{"formula": "Ba2PdS3", "sg": "Immm", "case": "(101) surface, ending in Ba over S", "xc": "r2SCAN+rVV10", "surface relaxation Δz of the outer Ba atoms (relative to the slab center, outward positive) [angstrom]": -0.23}